Simulation summary

| compound | space group | theory | remark | magnetic moment [μB per atom] | measured |
|---|---|---|---|---|---|
| Rb$_{16}$MgHg$_7$F$_{32}$ | Pmmm | r²SCAN0 | - | 0.00 | - |
| MgHg$_4$Te$_5$ | I-4m2 | r²SCAN+rVV10 | - | 0.00 | - |
| Pb$_3$O$_2$Br$_2$ | Pnma | r²SCAN+rVV10 | - | 0.00 | - |
| CaZrSi2O7 | C2 | PBEsol | - | 0.00 | - |
| LiAlCl$_4$ | P2$_1$/c | r²SCAN | - | 0.00 | - |
| Hf$_7$Rh$_3$ | P6$_3$mc | r²SCAN | - | 0.00 | - |
| MoSbOF9 | P21/c | r²SCAN+rVV10 | - | 0.00 | - |
| Ca$_2$AgSi$_2$ | C2/m | r²SCAN | - | 0.00 | - |
| NbMoB$_3$ | Cmcm | r²SCAN | - | 0.00 | - |
| Fe$_5$Ni$_3$ | P4/mmm | r²SCAN | - | 2.05 | Fe0.625Ni0.375 (alloy): saturation moment per atom 1.914 μB (2 K, mean moment, mainly fcc) |
| Tl$_8$TeS$_7$O$_{24}$F$_8$ | Cm | HSE06 | - | 0.00 | - |
| PtSi29N40 | P1 | r²SCAN | - | 0.00 | - |
| Sr5PdNb36O96 | Pm | r²SCAN | the magnetic order is undecided | 0.01 | - |
| RbNbN$_2$ | Pbca | r²SCAN | - | 0.00 | - |
| YWN$_2$ | P-1 | r²SCAN | - | 0.00 | - |
| Y$_2$Rh$_9$B$_6$ | P6/mmm | r²SCAN | - | 0.00 | - |
| Sc$_4$V$_2$O$_9$ | P-3c1 | r²SCAN+U | - | 0.00 | - |
| gunningite (ZnSO$_4$·H$_2$O) | - | r²SCAN+rVV10 | - | 0.00 | - |
| Sr$_3$Ru$_4$Ge$_4$ | I-43m | r²SCAN | - | 0.00 | - |
| Ba$_4$Bi$_2$O | I4mm | r²SCAN | - | 0.00 | - |
| WMoSi$_4$ | P4/mmm | r²SCAN | - | 0.00 | - |
| PrCu4Al | P-6m2 | r²SCAN | 4f moments left out | 0.00 | - |
| TaNbO$_4$ | C2/m | r²SCAN | - | 0.00 | - |
| Co4Si | P-1 | r²SCAN | - | 1.23 | - |